Compound, Symmetry, System, Functional, Result
NaLiTaNbO6, R3, -, MACE-MPA-0 (machine-learned potential), volume 12.6 Å³ per atom
O3-RhNaO2, -, "point defect Ru_Rh, biaxial ε∥ = +0.75% on (0001), doping level 1/7", DFT-PBEsol, net spin moment of the cell 0.999 μB; largest spin moment on one atom 0.632 μB
LuNi2Ge2, I4/mmm, "(100) surface, 8.1 Å film", MACE-MPA-0 (machine-learned potential), surface energy 1.29 J/m²
Cu3Ni2 (110) surface, I4/mmm, 3.5 Å slab, DFT-PBEsol, net moment 0.19 μB per atom
magnesium germanium nitride (11-20) surface, R3m, 4.8 Å slab, DFT-PBEsol, mean distance to the nearest neighbour 1.840 Å; distance between the film's outermost nuclei 3.558 Å; shortest distance between two atoms 1.730 Å
barium hydride chloride (100) surface, P4/nmm, 4.4 Å slab, DFT-PBE, surface energy 0.33 J/m²
In2TeSe, Cm, "sheet, 1 layer", PBE+D3(BJ), mean electron mass 0.17 electron masses
ordered Cd0.5Hg0.5S0.5Se0.5 (11-20) surface, P3m1, 6.3 Å slab, DFT (LDA), mean distance to the nearest neighbour 2.492 Å; distance between the film's outermost nuclei 4.652 Å; shortest distance between two atoms 2.423 Å